initially clean Ru(10-10) with 17.4 O atoms added per nm², recoil ejection of O from the surface, single recoil event of 6.749 eV, outermost O knocked outward at 0° to the surface normal, 2 O-Ru bonds to the substrate, 0.92 nm² supercell at 0 K | r2SCAN molecular dynamics | maximum attractive force on the departing O atom 4.48 eV/Å | O rise at F_max 0.80 Å | θ_exit (from the surface normal, as the O comes clear) 53 ° | lateral KE of the ejected O as it comes clear 0.36 eV | slab kinetic energy as the O atom clears the surface 0.44 eV | largest displacement of any substrate atom when the oxygen atom breaks free of the surface 0.39 Å
initially bare Al(100), then modified (added O: 6.3 per nm²), recoil ejection of O from the surface, kick along the outward normal to the O atom, which has 3 O-Al bonds to the surface and is outermost, 1.27 nm² cell at 0 K, one trajectory after a recoil of 11.14 eV | r2SCAN molecular dynamics | maximum attractive force on the departing O atom 5.63 eV/Å | O rise at F_max 1.07 Å | θ_exit (from the surface normal, as the O comes clear) 10 ° | lateral KE of the ejected O as it comes clear 0.04 eV | slab kinetic energy as the O atom clears the surface 0.70 eV | largest displacement of any substrate atom when the oxygen atom breaks free of the surface 0.71 Å